DFT results

Crystal & Space group & Functional & Remark & Enthalpy of mixing ΔH_mix from the I-4 end members ScGe2NbO8 and ScGe2TaO8 [meV atom⁻¹] \\
\hline
Ge4 Nb1 O16 Sc2 Ta1 & C2 & HSE06 hybrid DFT & doubtful: it includes the strain energy of another functional's geometry & -0.067 \\